Simulation summary

Task: estimate the MACE-MPA-0+D3(BJ) (machine-learned potential) result for rhombohedral Ba3Lu4O9 (space group R32).
Answer: bulk modulus 114 GPa

Q: What does DFT-HSE06 give for trigonal Br6InMgRb (space group P312)?
A: The bulk modulus is 14 GPa.

Q: What does PET-OMat-S (machine-learned potential) give for CdHgZn2TeSe3 (space group Cm)?
A: The bulk modulus is 45 GPa.

Task: estimate the DFT-PBEsol result for Y3AgZn2 (space group P-3m1).
Answer: bulk modulus 70 GPa